DFT results

## P2Ti2W (P4/mbm)
DFT-r2SCAN results
bulk modulus: 188 GPa

## PtNiAl2 (Fm-3m)
DFT-PBEsol results
bulk modulus: 187 GPa

## AsBe2P3Si2 (C2)
MACE-MPA-0+D3(BJ) (machine-learned potential) results
bulk modulus: 104 GPa

## MnFe3 (P63/mmc)
DFT-PBEsol results
remark: doubtful
bulk modulus: 244 GPa

## AsGa6P5 (P31m)
PET-MAD-S 1.6+D3(BJ) (machine-learned potential) results
bulk modulus: 80 GPa

## PdTa3 (Pm-3n)
MACE-MPA-0 (machine-learned potential) results
bulk modulus: 213 GPa

## AsCd2Ge2P3 (C2)
DFT-PBEsol results
bulk modulus: 70 GPa

## AgAuScY (P4mm)
PET-OMAD-S (machine-learned potential) results
bulk modulus: 85 GPa